Computed values

crystal, system, functional, remark, result
bismuth impurity at the CSL Σ5 (310)[001] symmetric tilt boundary in fcc copper, one impurity atom per 0.81 nm², PBEsol, only its sign in r2SCAN was checked against measurements, "change in ideal work of separation per segregant atom, Rice-Wang thermodynamic model, segregant remaining at its as-fractured site (negative if embrittling) -1.10 eV"
interstitial hydrogen at the coincidence boundary between RuAl(110) and the Ti-terminated TiN(111) surface, "A = 1.64 nm² per solute, coincidence lattice of 13:21 surface meshes, azimuthal rotation 11.3°, TiN strained by 1.7% and -1.2%", PBEsol, "the same calculation in r2SCAN missed its lab check; an idealized interface, with no sites tried inside the TiN; the conductor would break within itself first", "free-surface minus interface segregation energy per solute atom (Rice-Wang, negative = embrittling), with the solute on the TiN fracture surface -0.97 eV"
"NiAl (CsCl prototype), Σ5 (310)[001] symmetric tilt GB, Si on Ni site", one impurity atom per 0.78 nm², RPBE, not checked against measurements, "Rice-Wang strengthening energy per solute atom (positive = strengthening, negative = embrittling), solute in its most stable site on either fracture surface -0.94 eV"
N at the Σ3 (112)[1-10] symmetric tilt grain boundary in fcc Ir, one solute atom per 0.72 nm², r2SCAN, only its sign was checked against measurements, "Rice-Wang strengthening energy per solute atom (positive = strengthening, negative = embrittling), solute in its most stable site on either fracture surface -2.82 eV; Δ(2γ_int), solute at its most stable site on either fracture surface -0.62 J/m^2"
phosphorus at the (11-23)[1-100] symmetric tilt grain boundary in hcp ruthenium, one impurity atom per 0.83 nm², r2SCAN, only its sign was checked against measurements; the host has moments that may be an artifact, "change in ideal work of separation per segregant atom, Rice-Wang thermodynamic model, segregant remaining at its as-fractured site (negative if embrittling) -1.61 eV; W_sep(segregated) − W_sep(clean), as-cleaved solute position -0.31 J/m^2"
substitutional Cl on Co sites at the CoAl(110)/3C-SiC(111) interface (Si-terminated SiC), "A = 0.90 nm² per solute, coincidence lattice of 8:11 surface meshes, azimuthal rotation 12.4°, SiC strained by 3.1% and -3.3%", r2SCAN, "this method missed its lab check; an idealized interface, with no sites tried inside the SiC; may not be fully relaxed; the host has moments that may be an artifact; the interface was relaxed in a higher electronic state", "free-surface minus interface segregation energy per solute atom (Rice-Wang, negative = embrittling), with the solute on the CoAl fracture surface -2.53 eV; change in work of separation per unit area, solute on the CoAl fracture surface -0.45 J/m^2"
H-doped Σ9 (114)[1-10] symmetric tilt grain boundary in bcc Mo, one impurity atom per 0.84 nm², RPBE, only its sign in r2SCAN was checked against measurements, "Rice-Wang strengthening energy per solute atom (positive = strengthening, negative = embrittling), solute in its most stable site on either fracture surface -0.56 eV"
Sn substituting for Ni at the (110) twin boundary in MnP-type NiSi, one solute atom per 0.68 nm², r2SCAN, not checked against measurements; the fracture surfaces are metastable, "Rice-Wang strengthening energy per solute atom (positive = strengthening, negative = embrittling), solute in its most stable site on either fracture surface -3.86 eV; Δ(2γ_int), solute at its most stable site on either fracture surface -0.91 J/m^2; free surface segregation energy E_seg (bulk NiSi substitutional reference, solute in its lowest-energy site on either fracture surface, exothermic negative) -4.65 eV"
Ta segregant at the coincidence interface between Cu(111) and β-Si3N4(0001), "A = 0.50 nm² per solute, coincidence lattice of 9:1 surface meshes, azimuthal rotation 0°, Si3N4 strained by -0.3% and -0.3%", PBEsol, "the same calculation in r2SCAN missed its lab check; an idealized interface, with no sites tried inside the Si3N4; the fracture surfaces are metastable; the conductor would break within itself first", "Rice-Wang change in work of separation per solute atom, solute on the Cu fracture surface (negative if embrittling) 0.46 eV"
interstitial N at the Σ5 (310)[001] symmetric tilt grain boundary in CsCl-type RuAl, one solute atom per 0.84 nm², RPBE, not checked against measurements, "Rice-Wang strengthening energy per solute atom (positive = strengthening, negative = embrittling), solute in its most stable site on either fracture surface -1.38 eV"
interstitial F at the (011) twin boundary in C54 TiSi2, "one impurity atom per 1.13 nm², a being the shortest cell edge and c the longest", r2SCAN, not checked against measurements; the fracture surfaces are metastable, "Rice-Wang strengthening energy per solute atom (positive = strengthening, negative = embrittling), solute in its most stable site on either fracture surface -3.66 eV; Δ(2γ_int), solute at its most stable site on either fracture surface -0.52 J/m^2; energy to transfer the solute from an interstitial site in bulk TiSi2 to its most stable site on either fracture surface -4.77 eV"
Ti solute atom at a CSL interface of Mo(110) and Ru(0001), "area per solute 1.05 nm², surface cell ratio 15:16, relative rotation 24.7°, residual Ru strain 3% / 0.9%", RPBE, "the same calculation in r2SCAN missed its lab check; an idealized interface, with no sites tried inside the Ru", "Rice-Wang change in work of separation per solute atom, solute on the Mo fracture surface (negative if embrittling) 0.00 eV"